[LAK on r2SCAN geometries] amorphous In-Ga-Zn oxide (In:Ga:Zn = 5:1:3), O atom (bonded to 3 In and 1 Ga at 2.14 to 2.22 Å), defect-free, quenched sample 6 (remark: such values missed their lab check; a learned potential made the glass; the sign means little, as η is near 1): ¹⁷O quadrupole coupling constant (C_Q) = 1.72 MHz
[ωB97M-V/SMD//B3LYP-D4] first intermediate in the aqueous cleavage of the Ge-Ge bond of Ge(GeH3)(OH)2-GeH3 (a cluster model of germanium) by OH⁻, 6 further explicit waters, etchant at 1 mol/L, associative path; at this point: adduct: Wiberg bond index (WBI) for the Ge-Ge bond to the departing group = 0.92, IAO partial charge of the central Ge = 0.92 e, partial charge on the leaving germanium from intrinsic atomic orbital analysis = 0.22 e
[r²SCAN] initially bare Si(100), with buckled dimers (p(2×2)), then modified (added F: 5.1 per nm²), recoil ejection of SiF from the surface, kick along the outward normal to the group SiF as a whole, which has 3 Si-Si bonds to the surface and whose Si lies 1.51 Å below the highest atom, 1.18 nm² cell at 0 K (remark: Bader's method divides the host's own bonds unreliably): net atomic charge from Bader analysis of the Si atom about to be kicked = 0.83 e, average Bader charge on the bonded Si neighbours prior to recoil = 0.26 e
[r2SCAN on r2SCAN+rVV10 geometries] 6-cation-layer unsupported (101) slab of anatase TiO₂ (space group I41/amd), 1 Ce (on Ti) per 39 Å² 2×1 cell, clean faces, dopants in the first cation layer (remark: the same calculation in r2SCAN+rVV10 missed its lab check): ΔE_seg(Ce) relative to the middle of the film, < 0 if favorable = -1.001 eV per Ce
[transition-state theory on RPBE with PBEsol's prefactor] a single Al adatom on Zr(0001) (remark: the same calculation in r2SCAN+rVV10 missed its lab check on barriers; the program warned about an electronic state; the slab's magnetism may be an artefact; only a scale, as the barrier is under 3 kT): k_hop per path along the easiest direction (T = 250 °C) = 2e+11 s⁻¹, k_hop per path along the easiest direction (T = 400 °C) = 3.9e+11 s⁻¹
[optB88-vdW//rev-vdW-DF2] reaction Ru(chd)(CO)3* → Ru(cyclo[CH2CHCHCHCHCH])(CO)3* + H* on Al-terminated RuAl(100) precovered with 4.3 C2H5 per nm², 1.61 nm² cell, chd: 1,3-cyclohexadiene (remark: the same calculation in rev-vdW-DF2 missed its lab check on clean surfaces' barriers; the barrier may be too high, as the path starts above the reactants' lowest state; no saddle was found on the path): E_max(proposed path) − E(adsorbed reactant) = 2.06 eV, maximum energy along the proposed reaction path, relative to the gas-phase reactant = 1.15 eV
[RPBE ΔSCF on r2SCAN+rVV10 geometries] bare (0001)-oriented ruthenium surface, C atom (bonded to H and 2 C, and to Ru of the surface; one of 2 alike) of intact adsorbed HfCp2Me2, surface coverage 0.99 nm⁻² (remark: not checked against measurements; partly dissociated, with a bond stretched by over 18%): core-level C 1s binding-energy shift (relative to C bonded to H, 2 C and Hf in gaseous HfCp2Me2, after adding the adsorbate-free surface's work function) = -1.10 eV
[optB88-vdW//rev-vdW-DF2] dissociation of adsorbed Si₃H₈ into SiH₃SiHSiH₃* and H* on Si-terminated WSi₂(112) (tetragonal phase) bearing 4.8 CH₃ per nm², slab cell with a surface area of 1.24 nm² (remark: the same calculation in rev-vdW-DF2 missed its lab check on clean surfaces' barriers; the layer rearranges into a higher form than its reference, and a lower one may exist; the barrier may be too high, as the path starts above the reactants' lowest state; the surface itself rearranges): reverse activation barrier from the separately adsorbed products = 1.22 eV
[HSE] 4H-SiC in P6₃mc, S-N pair (S_C–Nᵢ), at a hexagonal (h) C lattice site, total spin moment 1 μB in the 0 charge state and 0 μB in the -1 charge state, a metastable rather than ground state in the 0 charge state (remark: one charge is never the lowest (negative U); such barriers missed their lab check, and real ones can be far lower): classical e⁻ capture barrier (CCD curve crossing, q_initial = 0) = 0.32 eV, Marcus barrier for electron capture in charge state 0 = 0.43 eV, Marcus-theory energy barrier to hole capture, initial charge -1 = 0.32 eV
[HISS] N on O's site with added H near the interface of amorphous HfO2 on amorphous InGaZn4O7, 2.7 Å into the amorphous InGaZn4O7 from interface 1 (remark: one site in one model; shallow levels aren't counted; the passivant doesn't stay bonded at the defect; includes a wider rearrangement of the stack; a more oxidized form may be more stable; its depth differs with its charge): lowest-formation-energy charge state with the Fermi level at the valence band edge of amorphous InGaZn₄O₇ = 6 e
[HSE] rutile GeO₂, Au-for-Ge substitution, charge -1, spin 1, about D2h symmetry, nucleus: Au with 6 O at 2.07 to 2.08 Å, part of the defect and with the most spin (remark: transition-metal guests' couplings missed their lab check; the orbital term is left out, and may be large): ¹⁹⁷Au principal hyperfine coupling constant of smallest magnitude = -138 MHz, middle-magnitude ¹⁹⁷Au hyperfine A-tensor eigenvalue = -140 MHz, largest-magnitude ¹⁹⁷Au hyperfine A-tensor eigenvalue = -146 MHz, core-polarisation part of the ¹⁹⁷Au Fermi-contact coupling = -96.5 MHz
[r2SCAN molecular dynamics] (100) face of Si₀.₅Ge₀.₅ with a dimer reconstruction of 2×1 periodicity and one chemisorbed chlorine per dimer atom, one impact of a neutral 35 eV Ar atom, θ_in = 0°, aimed 0.1 Å from the topmost atom, here Cl, along a line 0.10 Å from Cl 2.0 Å above the top and 0.75 Å from Ge in the top level, surface at 0 K (remark: one trajectory, not a mean): kinetic energy of the remaining atoms at the end of the simulation (534 fs) = 8.83 eV, increase in potential energy at the end of the 534 fs run = 15.19 eV, energy lost to the surrounding solid (modeled as damping) by the end of the simulation at 534 fs = 9.66 eV
[HSE] monoclinic Ga₂O₃, C-Ga pair (C_O–Gaᵢ), energetically preferred configuration in each charge state (remark: its two charges lie on unlike sites or axes; not checked against measurements): transition level (+/3+) above E_v = 1.98 eV, pressure coefficient of the (+3/+1) transition level relative to the valence band maximum = 1 meV/GPa, ∂(E_CBM − ε(+3/+1))/∂P = 46 meV/GPa
[r2SCAN+rVV10//rev-vdW-DF2] reaction Al(N(CH3)2)2(Cp)* → Al(N(CH3)2)(Cp)* + N(CH3)2* on Al/Cu-terminated θ-CuAl2(101) (remark: this method puts whole depositions too far uphill; the surface itself rearranges): Δ_rE for separately adsorbed species = -0.42 eV
[RPBE on r2SCAN geometries] zinc in place of an ruthenium atom in amorphous Ru₅₀Ti₅₀, unweighted average over sites (remark: not checked against measurements; a learned potential made the glass; sites were chosen for an easy hop of the host's atom): binding energy to a neighboring Ru vacancy (positive = attractive) = -0.13 eV, energy barrier for hopping into an adjacent Ru vacancy = 0.36 eV
[HSE06 on r2SCAN+rVV10 geometries] polar Pca2₁ phase of HfO₂ with 6.25 cat.% Y and compensating vacancies on 1.56% of O sites, Hf₃₀Y₂O₆₃ SQS (one configuration), (001) film strained biaxially by +2%, collective polarization reversal, anions crossing the cation planes, Pbcm-mediated: theoretical energy gap (at the transition state) = 4.68 eV
[r2SCAN+rVV10//rev-vdW-DF2] reaction hfac* → CHC(CF3)O* + CF3CO* on Ir(100), hfac: hexafluoroacetylacetonate (remark: the same calculation in rev-vdW-DF2 missed its lab check): intrinsic activation energy of the surface step, from the adsorbed reactant = 0.59 eV
[rev-vdW-DF2] α-cristobalite SiO2(101) with 4.9 single silanols per nm², band of the wag of CH2 bonded to two C (mixed with the bend of CH bonded to two C and Ir; C-C stretch of CH2 bonded to two C; the higher in wavenumber of 2 such; one mode per cell) at the reacting site after the step O-H* + Ir(MeCp)(chd) → O-Ir(chd)* + MeCpH (chd = 1,3-cyclohexadiene), 1.6 nm² cell (remark: such values missed their lab check in r2SCAN+rVV10; the product may have lower forms): vibrational frequency in the harmonic approximation = 1316 cm^-1
[DD-r2SCAN] rhombohedral perovskite LaAlO₃, Mg-Si pair (Mg_Al–Si_Al), energetically preferred configuration in each charge state (remark: rough, as the host's stress is far from linear; the supercell may bias an open shell's anisotropy; not checked against measurements): formation energy shift per percent of tensile biaxial (001) strain, q = +2, at E_F = E_V = -170 meV/%, lowest slope of formation energy vs. tensile strain among defect orientations, uniaxial stress along [100], charge +2, Fermi level at the valence band maximum = -47 meV/%, formation energy change per unit tensile strain under [100] uniaxial stress, highest value over orientations, q = +2, E_F at the valence band maximum = -29 meV/%
[r²SCAN] amorphous In-Ga-Zn oxide (In:Ga:Zn = 3:1:2), H on metal at an O vacancy holding two H (charge +2) (remark: such values missed their lab check, which had only other elements; a learned potential made the glass; some sites include a lasting rearrangement of the glass): ²H nuclear quadrupole coupling constant C_Q (mean absolute value, 7 sites) = 0.047 MHz, lowest absolute value of C_Q(²H) across 7 sites = 0.028 MHz, largest ²H NMR quadrupolar coupling magnitude C_Q in a set of 7 sites = 0.069 MHz, 1σ scatter of absolute ²H C_Q values over 7 sites = 0.015 MHz
[r²SCAN] In-Ga-Zn oxide (amorphous, 2:3:1 metal atomic ratio), O atom (bonded to 2 Ga and 1 Zn; 3.40 Å from the defect) at an O vacancy (charge 0; the missing O was bonded to 3 In and 1 Ga; nearest metals In at 1.7 Å, In at 2.3 Å, Ga at 2.5 Å, Ga at 2.8 Å and In at 2.8 Å) (remark: such values missed their lab check; a learned potential made the glass): ¹⁷O quadrupole coupling constant (C_Q) = 5.46 MHz, EFG tensor asymmetry = 0.69
[HSE] zinc-blende GaAs in F-43m, Si on As's site next to Si on As's site, in its lowest form at each charge: relaxation volume ΔV_rel of the 0 charge state = -1.5 Å³, lowest (most negative or least positive) strain derivative of the formation energy among defect orientations, (001) biaxial tension, q = 0 = -27 meV/%, max. slope of formation energy vs. (001) biaxial tensile strain across orientational variants of the defect, charge 0 = 78 meV/%, rate of change of the formation energy with uniaxial-stress tensile strain along [110], q = 0, lowest value over orientations = -33 meV/%, rate of change of the formation energy with uniaxial-stress tensile strain along [110], q = 0, highest value over orientations = 109 meV/%
[rev-vdW-DF2] CO on clean Ag(111), molecular adsorbate, areal density 0.87 nm⁻²: min. d(C–Ag), adsorbate C to surface Ag = 2.14 Å
[LAK on r2SCAN geometries] silicon-doped α-Ga₂O₃ (R-3c), 3.12% Ga-site substitution, 1.3×10²¹ cm⁻³, periodically doped with neutral impurities, r2SCAN cell parameters from before doping, excluding SOC (remark: the same calculation in HSE06 missed its lab check): c-axis electron conductivity mass of the pristine host under equivalent rigid-band n-type doping = 0.455 mₑ, optical mass tensor component normal to c for undoped host bands rigidly filled to the same electron density = 0.430 mₑ
[HSE06 ΔSCF on r2SCAN geometries] amorphous In-Ga-Zn oxide (In:Ga:Zn = 1:1:2), metal with a share of the trapped electrons at interstitial H (charge -1; with two electrons trapped on metals) (remark: not checked against measurements; a learned potential made the glass; some sites may ionize in a larger cell; some sites aren't minima in HSE06; most sites include a lasting rearrangement of the glass; most sites are probably less stable than at charge +1): 1σ spread of the Ga 2p core-level binding-energy shift over 8 sites where that atom is Ga = 0.12 eV
[rev-vdW-DF2//r2SCAN+rVV10] SiH2(NHtBu)2 adsorbed on bare Cu2O(111), coverage 0.81 per nm², reacted: split into SiC8H21N2 (on Cu and O) and OH (with O from the surface, unbound), 1 Si-H bond opened (remark: not checked against measurements; other products may be lower): energy of reactive adsorption from the gas phase, negative for exothermic adsorption = -2.67 eV
[r2SCAN with half a core hole] amorphous In-Ga oxide (In:Ga = 1:5), O atom (neighbours Ga at 1.83 Å (which has 4 O), Ga at 1.84 Å (5 O), Ga at 2.02 Å (5 O)), defect-free, quenched sample 4, 1 eV broadening, energy scale calibrated to ZnO's measured peak (remark: such values missed their lab check; a learned potential made the glass): leading-edge position of the O K-edge XAS at σ_abs = 0.25 Mb = 532.40 eV, centroid energy of the O K-edge absorption spectrum between 528 and 548 eV = 539.50 eV, energy of the 1st of 3 peaks in the oxygen K-edge X-ray absorption spectrum = 534.0 eV, position of the 2nd of 3 oxygen K-edge absorption peaks = 540.3 eV, O K-edge photoabsorption peak location (no. 3 of 3) = 544.5 eV
[r2SCAN on r2SCAN+rVV10 geometries] bare (110)-oriented molybdenum surface, surface Mo atom (bonded to 10 Mo, and to Si of the adsorbate; level with the adsorbate-free surface's top heavy atom; one of 2 alike) beside reacted SiH3Cl (split into SiH2 (on Mo), H (on Mo) and Cl (on Mo)), surface coverage 0.89 nm⁻² (remark: other products may be lower): initial-state Bader charge of Mo (no core hole) = 0.01 e, Bader atomic charge q(Mo) in the core-hole final state, hole charge counted = -0.47 e, difference between the highest and lowest initial-state Mo 3d5/2 shifts of like atoms = 0.21 eV
[HSE] HfZrO4 in Pc, Al on Hf's site next to Si on Hf's site, polar orthorhombic phase, Hf and Zr in alternate (001) planes, charge 0, spin 1/2, about C1 symmetry (remark: a lower, rearranged state exists): net unpaired spin on all aluminum atoms combined = -0.01 electrons, net unpaired spin on all hafnium atoms combined = 0.00 electrons, net unpaired spin on all oxygen atoms combined = 1.02 electrons, net unpaired spin on all silicon atoms combined = 0.00 electrons, net unpaired spin on all zirconium atoms combined = -0.01 electrons
[r²SCAN] zincblende InP, O-for-P substitution, charge +1, Td symmetry, atom: the defect's O, with 4 In as neighbours: largest principal self-force constant with all other atoms frozen = 4.32 eV/Å², self-force constant along the middle principal axis with the rest of the lattice frozen = 4.30 eV/Å², on-site IFC (softest axis, other atoms fixed) = 4.28 eV/Å²
[RPBE on r2SCAN geometries] IrSi (iridium silicide) in Pnma, Cu diffusion by exchange with a vacancy, Ir-site species + V_Ir pair, cell setting with b < a < c (remark: the same calculation in r2SCAN missed its lab check; an upper bound): activation energy of diffusion at a fixed vacancy concentration = 2.78 eV
[transition-state theory on rev-vdW-DF2//r2SCAN+rVV10] Ge(111) with one F on each top Ge atom, etch step (*Ge)3GeF + H2O(g) → (*Ge)2GeF(OH) + *GeH (H2O breaking the Ge-Ge back bond), 1.25 nm² slab cell (remark: r2SCAN+rVV10 missed its lab check on barriers): log10 of the rate in s⁻¹ at which a free site reacts over the barrier with the gas at 1 Torr, 25 °C = -19.9, log10 of the rate in s⁻¹ at which a free site reacts over the barrier with the gas at 1 Torr, 250 °C = -10.5, log10 of the rate in s⁻¹ at which a free site reacts over the barrier with the gas at 1 Torr, 600 °C = -5.4, base-10 logarithm of the forward rate constant in s⁻¹ at 25 °C, with the adsorbed state as the initial state = -16.5, base-10 logarithm of the forward rate constant in s⁻¹ at 250 °C, with the adsorbed state as the initial state = -4.3, base-10 logarithm of the forward rate constant in s⁻¹ at 600 °C, with the adsorbed state as the initial state = 2.2